Simulation summary

| formula | space group | system | theory | remark | electron effective mass [electron masses] |
|---|---|---|---|---|---|
| W₂MoSe₄Te₂ | P3m1 | +1.5% biaxial strain in (0001), no Poisson relaxation | rev-vdW-DF2 | - | 0.46 |
| SnZn2SeS2 | C2/m | - | DFT-r2SCAN | - | 0.81 |
| BiAt3 | R-3 | - | r²SCAN+D3(BJ) | - | 0.37 |
| K₂ZnCdAs₂ | P4̄m2 | - | DFT-r2SCAN | - | 0.15 |
| LaScO2Se | Cmcm | - | DFT-PBEsol | - | 0.52 |
| C₈H₄P₂ | P2₁/c | - | rVV10 | doubtful: it relaxed to a cell whose proportions differ from the given one's by over 8% | 1.44 |
| ScPS4 | P-1 | -2.25% biaxial strain in the (001) plane, other dimensions held | DFT (LDA) | - | 0.92 |
| C₂H₆Zn | P2₁/c | under 2 GPa | r²SCAN+D3(BJ) | - | 1.74 |
| W₂MoSe₆ | P6̄m2 | +1.5% biaxial strain in (0001), no Poisson relaxation | GFN1-xTB (tight binding) | doubtful: it relaxed to a cell whose proportions differ from the given one's by over 8% | 0.96 |
| Ga₂Te₂ClBr | P1 | P1 ordering | r²SCAN+D3(BJ) | - | 0.34 |
| thiogallate-type CdAl₂Se₄ | - | +1.6% biaxial strain in (001), no Poisson relaxation | DFT-PBEsol | - | 0.18 |
| La₃AsS₃ | P2₁/m | - | DFT-r2SCAN | - | 0.34 |